First-principles data

[a collision-limit estimate on ωB97M(2)//PBE0-D3(BJ)] gas-phase reaction WCl5(NMe2) → WCl5 + NMe2 (remark: not checked against measurements; spin-orbit coupling is treated only roughly): log10 of an upper bound on the high-pressure rate constant in s⁻¹ (200 °C) = -5.2, log10 of an upper bound on the high-pressure rate constant in s⁻¹ (300 °C) = -1.0, log10 of an upper bound on the high-pressure rate constant in s⁻¹ (400 °C) = 2.0
[a collision-limit estimate on r2SCAN-D4//PBE0-D3(BJ)] gas-phase reaction Zr(NHEt)(NMe2)3 → Zr(NMe2)3 + NHEt (remark: not checked against measurements): log10 of an upper bound on the high-pressure rate constant in s⁻¹ (200 °C) = -21.1, log10 of an upper bound on the high-pressure rate constant in s⁻¹ (300 °C) = -14.1, log10 of an upper bound on the high-pressure rate constant in s⁻¹ (400 °C) = -9.1
[a collision-limit estimate on PBE0-D3(BJ)] gas-phase reaction [BH2Me]2 → 2 BH2Me (remark: not checked against measurements): log10 of an upper bound on the high-pressure rate constant in s⁻¹ (200 °C) = 2.4, log10 of an upper bound on the high-pressure rate constant in s⁻¹ (300 °C) = 5.4, log10 of an upper bound on the high-pressure rate constant in s⁻¹ (400 °C) = 7.4
[a collision-limit estimate on r2SCAN-D4//PBE0-D3(BJ)] gas-phase reaction SiH3(NH2) → SiH2(NH2) + H (remark: not checked against measurements): log10 of an upper bound on the high-pressure rate constant in s⁻¹ (200 °C) = -22.9, log10 of an upper bound on the high-pressure rate constant in s⁻¹ (300 °C) = -16.0, log10 of an upper bound on the high-pressure rate constant in s⁻¹ (400 °C) = -11.1
[a collision-limit estimate on CCSD(T)//PBE0-D3(BJ)] gas-phase reaction GaCl3(NCMe) → GaCl3 + MeCN, NCMe: acetonitrile (remark: not checked against measurements): log10 of an upper bound on the high-pressure rate constant in s⁻¹ (200 °C) = 7.7, log10 of an upper bound on the high-pressure rate constant in s⁻¹ (300 °C) = 9.4, log10 of an upper bound on the high-pressure rate constant in s⁻¹ (400 °C) = 10.6
[a collision-limit estimate on PBE0-D3(BJ)] the gas-phase reaction [Ti(NHMe)4]2 → 2 Ti(NHMe)4 (remark: not checked against measurements): log10 of an upper bound on the high-pressure rate constant in s⁻¹ (200 °C) = 11.8
[a collision-limit estimate on CCSD(T)//PBE0-D3(BJ)] the gas-phase reaction TaH2 → TaH + H (remark: not checked against measurements; spin-orbit coupling is treated only roughly; a ground state's spin is unsure; the program warned about an electronic state): log10 of an upper bound on the high-pressure rate constant in s⁻¹ (200 °C) = -16.6, log10 of an upper bound on the high-pressure rate constant in s⁻¹ (300 °C) = -11.0, log10 of an upper bound on the high-pressure rate constant in s⁻¹ (400 °C) = -7.1
[a collision-limit estimate on PBE0-D3(BJ)] gas-phase reaction Al(NH2)3 → Al(NH2)2 + NH2 (remark: not checked against measurements; a structure keeps a stray imaginary mode): log10 of an upper bound on the high-pressure rate constant in s⁻¹ (200 °C) = -28.7, log10 of an upper bound on the high-pressure rate constant in s⁻¹ (300 °C) = -20.5, log10 of an upper bound on the high-pressure rate constant in s⁻¹ (400 °C) = -14.7